First-principles data

Crystal & Symmetry & Method & Remark & Result \\
\hline
BaAl2Te4 & I422 & PBEsol & - & polycrystalline shear modulus in the Voigt-Reuss-Hill approximation 15.96 GPa; modulus of elasticity (Hill average) 39.70 GPa; single-crystal elastic constant C11 38.42 GPa; single-crystal elastic constant C12 16.34 GPa; single-crystal elastic constant C13 16.20 GPa \\
TaSi$_{5}$Mo$_{2}$Ru$_{4}$ & I4/mmm & PET-OMAD-S (machine-learned potential) & - & polycrystalline shear modulus in the Voigt-Reuss-Hill approximation 97.34 GPa; modulus of elasticity (Hill average) 258.2 GPa; single-crystal elastic constant C11 369.8 GPa; single-crystal elastic constant C12 179.7 GPa; single-crystal elastic constant C13 187.2 GPa; single-crystal elastic constant C33 381.9 GPa \\
Al$_{2}$Si$_{2}$SO$_{5}$ & Cm & PBEsol & - & polycrystalline shear modulus in the Voigt-Reuss-Hill approximation 76.20 GPa; modulus of elasticity (Hill average) 192.3 GPa; max. Γ phonon freq. (computed cell) 871.3 cm-1; AlSiO$_{3}$–AlSiS$_{3}$ mixing energy (P$\bar{3}$1m endmembers as reference) 63.94 meV per atom; Poisson's ratio ν$_{H}$ in the Hill approximation 0.262; longitudinal sound velocity v$_{l}$ (polycrystalline) 8.688 km s⁻¹ \\
Sc2Au2CuAg & I4/mmm & PET-MAD-S 1.6 (machine-learned potential) & - & polycrystalline shear modulus in the Voigt-Reuss-Hill approximation 41.52 GPa; modulus of elasticity (Hill average) 110.2 GPa; max. Γ phonon freq. (computed cell) 240.4 cm-1; ScAuAg–ScAuCu mixing energy (P4/mmm endmembers as reference) 13.16 meV per atom; Poisson's ratio ν$_{H}$ in the Hill approximation 0.327; longitudinal sound velocity v$_{l}$ (polycrystalline) 3.969 km s⁻¹ \\
AlAu$_{2}$Ta & P6$_{3}$/mmc & EAM (force field) & doubtful: it relaxed to a cell whose proportions differ from the given one's by over 8% & polycrystalline shear modulus in the Voigt-Reuss-Hill approximation 21.57 GPa; modulus of elasticity (Hill average) 60.62 GPa; single-crystal elastic constant C11 126.8 GPa; single-crystal elastic constant C12 83.63 GPa; single-crystal elastic constant C13 86.70 GPa; single-crystal elastic constant C33 224.1 GPa \\
ZnSr$_{2}$TeO$_{6}$ & C2/m & SevenNet-0 (machine-learned potential) & - & polycrystalline shear modulus in the Voigt-Reuss-Hill approximation 38.63 GPa; modulus of elasticity (Hill average) 104.2 GPa; Poisson's ratio ν$_{H}$ in the Hill approximation 0.349; longitudinal sound velocity v$_{l}$ (polycrystalline) 5.318 km s⁻¹; speed of sound (shear waves, polycrystal) 2.558 km s⁻¹; Debye temperature Θ$_{D}$ from the average sound velocity 363.6 K \\
Al$_{3}$BAs$_{3}$Sb & P3m1 & MACE-MPA-0 (machine-learned potential) & - & polycrystalline shear modulus in the Voigt-Reuss-Hill approximation 29.36 GPa; modulus of elasticity (Hill average) 77.67 GPa; single-crystal elastic constant C11 107.0 GPa; single-crystal elastic constant C12 55.75 GPa; single-crystal elastic constant C13 45.51 GPa; single-crystal elastic constant C33 155.5 GPa \\
Ge3SiO8 & Cmmm & PBEsol & - & polycrystalline shear modulus in the Voigt-Reuss-Hill approximation 148.8 GPa; modulus of elasticity (Hill average) 371.1 GPa; Poisson's ratio ν$_{H}$ in the Hill approximation 0.248; longitudinal sound velocity v$_{l}$ (polycrystalline) 8.789 km s⁻¹; speed of sound (shear waves, polycrystal) 5.091 km s⁻¹; Debye temperature Θ$_{D}$ from the average sound velocity 808.2 K \\
ScYO$_{2}$S & P4mm & SevenNet-l3i5+D3(BJ) (machine-learned potential) & - & polycrystalline shear modulus in the Voigt-Reuss-Hill approximation 32.61 GPa; modulus of elasticity (Hill average) 88.48 GPa; single-crystal elastic constant C11 191.6 GPa; single-crystal elastic constant C12 72.12 GPa; single-crystal elastic constant C13 67.23 GPa; single-crystal elastic constant C33 141.0 GPa \\
ScIr2Al3 & P6/mmm & MACE-MPA-0 (machine-learned potential) & - & polycrystalline shear modulus in the Voigt-Reuss-Hill approximation 67.50 GPa; modulus of elasticity (Hill average) 174.5 GPa; single-crystal elastic constant C11 194.9 GPa; single-crystal elastic constant C12 101.8 GPa; single-crystal elastic constant C13 89.65 GPa; single-crystal elastic constant C33 336.1 GPa \\
In2Au3Sb5 & R3m & PET-OMAD-S (machine-learned potential) & - & polycrystalline shear modulus in the Voigt-Reuss-Hill approximation 5.60 GPa; modulus of elasticity (Hill average) 16.25 GPa; single-crystal elastic constant C11 70.80 GPa; single-crystal elastic constant C12 53.47 GPa; single-crystal elastic constant C13 44.94 GPa; single-crystal elastic constant C33 63.01 GPa \\
stannite HgCu$_{2}$SiTe$_{4}$ & I$\bar{4}$2m & PBEsol & - & polycrystalline shear modulus in the Voigt-Reuss-Hill approximation 22.64 GPa; modulus of elasticity (Hill average) 59.88 GPa; single-crystal elastic constant C11 76.00 GPa; single-crystal elastic constant C12 46.17 GPa; single-crystal elastic constant C13 47.18 GPa; single-crystal elastic constant C33 72.41 GPa \\
Nb$_{3}$Ti$_{3}$C$_{4}$Si$_{2}$ & P3m1 & PET-OMAD-S (machine-learned potential) & - & polycrystalline shear modulus in the Voigt-Reuss-Hill approximation 118.0 GPa; modulus of elasticity (Hill average) 294.5 GPa; single-crystal elastic constant C11 315.9 GPa; single-crystal elastic constant C12 111.0 GPa; single-crystal elastic constant C13 144.8 GPa; single-crystal elastic constant C33 319.1 GPa \\
Cu$_{3}$Sc$_{2}$Ca & P4/mmm & PET-OMat-S (machine-learned potential) & - & polycrystalline shear modulus in the Voigt-Reuss-Hill approximation 30.62 GPa; modulus of elasticity (Hill average) 79.43 GPa; single-crystal elastic constant C11 96.61 GPa; single-crystal elastic constant C12 50.84 GPa; single-crystal elastic constant C13 45.22 GPa; single-crystal elastic constant C33 111.6 GPa \\
SnPb$_{5}$Te$_{6}$ & P$\bar{3}$m1 & PBEsol & - & polycrystalline shear modulus in the Voigt-Reuss-Hill approximation 27.79 GPa; modulus of elasticity (Hill average) 69.16 GPa; single-crystal elastic constant C11 80.71 GPa; single-crystal elastic constant C12 19.42 GPa; single-crystal elastic constant C13 35.00 GPa \\
SnGe$_{7}$Pb$_{4}$ & P3m1 & PBEsol & - & polycrystalline shear modulus in the Voigt-Reuss-Hill approximation 19.01 GPa; modulus of elasticity (Hill average) 50.07 GPa; single-crystal elastic constant C11 69.13 GPa; single-crystal elastic constant C12 32.20 GPa; single-crystal elastic constant C13 31.24 GPa; single-crystal elastic constant C33 84.15 GPa \\